Simulation summary

Si–Ge bond oxidation in Si(GeH3)2F-GeH3 (SiGe cluster model) by aqueous H2O2, 3 further explicit waters, etchant at 1 mol/L, multistep oxidation
functional: LC-ωPBE-D3(BJ)/SMD//B3LYP-D4
remark: this method missed its lab check; ωB97M-V's barriers for Ge and SiGe are far above those from measured etch rates
free energy of activation ΔG_act (25 °C, max. rise from reactants or any prior minimum): 108.3 kJ mol⁻¹
lg(k/s⁻¹) per bond from Eyring theory at 25 °C and c(etchant) = 1 mol/L: -6.2

aqueous cleavage of the Si-Si bond of SiH(OSiH3)2-SiH3 (a cluster model of silicon's native oxide) by F⁻, 3 further explicit waters, etchant at 1 mol/L, an alternative to the lowest path found, associative path
functional: ωB97M-V/SMD//B3LYP-D4
remark: this method missed its lab check; rough, as a constrained structure stands in for a saddle
free energy of activation ΔG_act (25 °C, max. rise from reactants or any prior minimum): 53.0 kJ mol⁻¹

Ti–N bond cleavage in Ti(OH)3-NHTi(OH)3 (a cluster model of an oxidized titanium nitride surface) by HBr in aqueous solution, 3 further explicit waters, etchant at 1 mol/L, its parts already together, a path on which the metal first binds the new group
functional: ωB97M-V/SMD//B3LYP-D4
remark: this method missed its lab check; the metal has fewer neighbors than in many solids, so may react far more easily than its film; the metal may hold too few waters; ωB97M-V's barriers on metals are below measured ones; forms with a further bridge, which can be much lower, were left out
free energy of activation ΔG_act (25 °C, max. rise from reactants or any prior minimum): 34.7 kJ mol⁻¹
log10 of the reaction rate per bond in 1/s from the Eyring equation at 25 °C with the preassociated etchant complex at 1 M: 6.7

Si-O bond breaking by HF2⁻ (aqueous, SiO_xN_y cluster model Si(OSiH3)2(NH2)-OSiH3), 3 further explicit waters, etchant at 1 mol/L, associative path
functional: PBE0-D3(BJ)/SMD//B3LYP-D4
remark: this method missed its lab check; probably overstates the barrier, as another protonated group would leave first
free energy of activation ΔG_act (25 °C, max. rise from reactants or any prior minimum): 66.1 kJ mol⁻¹
lg(k/s⁻¹) per bond from Eyring theory at 25 °C and c(etchant) = 1 mol/L: 1.2